DFT results

When the point defect Re_Ni in dinickel silicide (Ni2Si) (space group Pnma) (lowest-energy inequivalent site) is calculated with r²SCAN, the Bader charge of Re is -0.39 e, the magnetic moment of Re is 0 μB, the relaxation volume is 6.0 Å³, the shortest Re-Si distance is 2.41 Å and the shortest Re-Ni distance is 2.61 Å.
We ran r²SCAN on amorphous Ti42Si8N50 with one added Re atom (starting positions at the largest voids, after relaxation, mean over sites) (remark: a learned potential made the glass) and found that its Bader charge of Re (at rest) is 0.49 e, its Bader volume of Re (at rest) is 18.2 Å³, its magnetic moment of Re (at rest) is 0 μB and its distance from Re to its nearest atom (at rest) is 2.03 Å.
We ran r²SCAN on Re on Ir's site in IrAl (space group Pm-3m) and found that its Bader charge of Re is -2.47 e, its magnetic moment of Re is 0 μB, its relaxation volume is 0.1 Å³, its shortest Re-Al distance is 2.56 Å and its shortest Re-Ir distance is 3.03 Å.
We ran r²SCAN on interstitial Re in Ti3SiC2 (space group P63/mmc) and found that its Bader charge of Re is -1.49 e, its magnetic moment of Re is 0 μB, its relaxation volume is 14.4 Å³, its shortest Re-Si distance is 2.33 Å and its shortest Re-Ti distance is 2.55 Å.
When one excess Re atom in vanadium nitride (VN) (space group P-6m2) (on a V site, having kicked out the V atom) is calculated with r²SCAN, the Bader charge of Re is 1.33 e, the magnetic moment of Re is 0 μB, the relaxation volume is 21.8 Å³ and the shortest Re-N distance is 2.04 Å.